DFT results

Crystal	Space group	Case	Method	Remark	Valence band maximum below the vacuum level [eV]
tetragonal barium molybdate	-	(001)-oriented surface, 6.3 Å slab	PBEsol	-	6.75
CsCaSbBr6	P312	(11-20)-oriented surface, 7.3 Å slab	PBEsol	-	6.65
ordered Cd0.4Zn0.6S0.8Se0.2	Imm2	(100)-oriented surface, 5.9 Å slab	HSE06	-	6.35
Sr2RuH6	Fm-3m	(110) surface, 10.6 Å film	r²SCAN	-	3.98
La2SnO5	Pbam	(010)-oriented surface, 9.7 Å slab	r²SCAN+rVV10	-	4.45
half-Heusler ZrNiGe	F-43m	(110) surface, 4.1 Å film	rVV10	-	4.15
Mo2VSe6	Cm	sheet, 2 layers	HSE06	doubtful	5.68
K2Cd3SnP4	Cm	(010)-oriented surface, 4.3 Å slab	BEEF-vdW	-	3.62
SrAg2Te2	I4/mmm	(100)-oriented surface, 8.4 Å slab	HSE06	-	4.42
BaZn2Sb2	P-3m1	(11-20)-oriented surface, 9.1 Å slab	r²SCAN	-	3.66
LaAgO	P4/nmm	(100)-oriented surface, 10.0 Å slab	LDA	-	2.65
TeSe2	-	sulfur replacing selenium in a sheet, substituted fraction x = 1/24	SCAN+rVV10	-	5.88